First-principles data

Q: What does r²SCAN give for Be on Ti's site in rhombohedral BaTiO3 [R3m]?
A: The number of unpaired electrons (q = +2) is 0.0, the number of unpaired electrons (q = +1) is 1, the number of unpaired electrons (q = 0) is 0.0 and the number of unpaired electrons (q = -2) is 0.0.

Task: estimate the DD-RSH-CAM result for a B-for-S substitution (B_S) in ordered ZnSe0.25S0.75 [P-43m, no. 215] (ordered alloy) (remark: an unsure finite-size correction).
Answer: transition level ε(5+/3+) measured from the VBM 0.57 eV and transition level ε(5+/3+) measured down from the CBM 3.14 eV

Q: What does r²SCAN give for InN (P63mc) with S on 2.78% of the N sites (8.9×10²⁰ cm⁻³) (periodic array of neutral dopants, at the undoped r2SCAN lattice, no spin-orbit coupling) (remark: the same calculation in HSE06 missed its lab check)?
A: The electron optical mass parallel to c for the rigid-band host at equal carrier concentration is 0.402 m_0 and the Drude effective mass transverse to the c axis of the dopant-free host with the same number of electrons in rigid bands is 0.440 m_0.

Q: What does r2SCAN+rVV10 give for a gain peak (mostly the umbrella of CH3 bonded to Si) in the infrared difference spectrum (after less before, reacting groups only, field normal to the surface, 20 cm-1 line width) of the step SiH3CH3(g) → SiH3* + CH3* (at the two atoms of one dimer (bare Si and bare Si)) on otherwise H-covered Si(001)-2×1 (2.4 nm² cell) (remark: the product may have lower forms)?
A: The harmonic frequency is 1256 cm^-1.

Task: estimate the r2SCAN on HSE06 geometries result for a Ni-for-B substitution (Ni_B) in zinc-blende boron nitride (charge -1, spin 1, about Cs symmetry, nucleus: N with 3 B at 1.49 to 1.51 Å and 1 Ni at 1.81 Å, 1.81 Å from the atom with the most spin) (remark: in a test radical the isotropic part was over 25% off the all-electron value).
Answer: isotropic part of the nitrogen-14 hyperfine tensor 5.62 MHz and nitrogen-14 anisotropic hyperfine parameter (A∥ − a)/2 3.48 MHz

Task: estimate the rev-vdW-DF2 result for the band of the bend of CH bonded to two C (mixed with the bend of CH bonded to two C and Ru; bend of CH bonded to Al and two C; the 2nd highest in wavenumber of 6 such; one mode per cell) at the reacting site after the step RuCp2 → Ru(C5H5)* + C5H5* on bare Al(111) surface (in-plane cell area of 1.1 nm²) (remark: such values missed their lab check in r2SCAN+rVV10; the product may have lower forms).
Answer: harmonic frequency 1231 cm^-1

Task: estimate the harmonic transition-state theory on rev-vdW-DF2 result for the reaction Rh(EtCp)(chd)* → Rh(cyclo[C(CHCH3)CHCHCHCH])(chd)* + H* on Rh(211) precovered with 1.1 (EtCp) per nm² (1.78 nm² cell, chd: 1,3-cyclohexadiene) (remark: this method missed its lab check on clean surfaces' barriers; an adsorbate's ring lies on the surface, and has nearly left its metal; DFT didn't follow the whole path; may be too fast, as any rise to the separated fragments isn't counted).
Answer: lg(k_fwd/s⁻¹) at 200 °C 7.6, lg(k_fwd/s⁻¹) at 300 °C 8.6 and lg(k_fwd/s⁻¹) at 400 °C 9.4

Q: What does CCSD(T)//ωB97X-D3(BJ) give for cleavage of the Ni(CO)2–C2H4 bond in gas-phase Ni(C2H4)(CO)2 (remark: not checked against measurements; some of this molecule's thresholds have a large triples correction)?
A: The bond dissociation energy D_0 is 1.50 eV.

Q: What does transition-state theory on rev-vdW-DF2//r2SCAN+rVV10 give for the etch step *Ti + *OH + HCl(g) → *Ti-Cl + H2O(g) (HCl turning OH into H2O) on anatase TiO2(001) hydroxylated to 4.7 terminal OH per nm² (surface area of 1.28 nm² per cell) (remark: not checked against measurements; the products lie above the transition state)?
A: The log10 of the gas-surface reaction rate per open site in s⁻¹ at 1 Torr and 25 °C, gas phase as the initial state is 0.7, the log10 of the gas-surface reaction rate per open site in s⁻¹ at 1 Torr and 250 °C, gas phase as the initial state is 1.1, the log10 of the gas-surface reaction rate per open site in s⁻¹ at 1 Torr and 600 °C, gas phase as the initial state is 1.3, the log10(k/s⁻¹) from the adsorbed state at 25 °C is 2.9, the log10(k/s⁻¹) from the adsorbed state at 250 °C is 6.8 and the log10(k/s⁻¹) from the adsorbed state at 600 °C is 8.7.

Q: What does r2SCAN+rVV10 give for wurtzite AlN with Sr on 8.33% of the cation sites and Ti on 8.33% of the cation sites (stress-free, one quasi-random Al40Sr4Ti4N48 cell, uniform polarization reversal through the layered hexagonal structure) (remark: not checked against measurements)?
A: The polarization reversal barrier is 263.9 meV per formula unit, the E_reversed − E_initial (dopants fixed in place) is 21.6 meV per formula unit and the half of the polarisation reversal 2P_s along the c-axis is 126.8 μC/cm².

Q: What does ωB97X-D3(BJ) give for the product complex of the gas-phase protolysis PtF6 + HN(CH3)2 → Pt(N(CH3)2)F5 + HF (triplet)?
A: The ΔS(298 K, 1 bar) relative to separated reactants is -117.6 J/(mol K), the Hirshfeld partial charge summed over the first reactant's atoms is -0.52 e and the total spin population on the atoms of the first reactant is 1.05.

Task: estimate the ωB97M-V/C-PCM//B3LYP-D4 result for the aqueous cleavage of the Al-P bond of Al(OH)2(H2O)-PH2 (a cluster model of AlP) by water (3 further explicit waters, in pure water, hydrolysis) (remark: this method missed its lab check; the metal has fewer neighbors than in many solids, so may react far more easily than its film; the metal may hold too few waters; ωB97M-V's barriers on metals are below measured ones).
Answer: Gibbs free energy barrier at 25 °C (largest rise from the reactants or any preceding minimum) 55.5 kJ/mol and log10(k_Eyring/s⁻¹) per bond at 25 °C in pure water 3.1